{"compound": "(11-1) YBiO4 surface", "space_group": "P2/c, No. 13", "method": "band alignment in G0W0 (on r2SCAN's bands)", "E_vac − E_VBM (G0W0, lowest-energy surface) [eV]": 8.10, "G0W0 electron affinity [eV]": 5.82}